{"compound": "F6 Mn1 Rb1 Sc1", "space_group": "P312", "method": "r2SCAN+U", "electrons per atom (filled shells, F 2p)": 5.7, "band centre from the valence band top (filled shells, F 2p) [eV]": -3.95}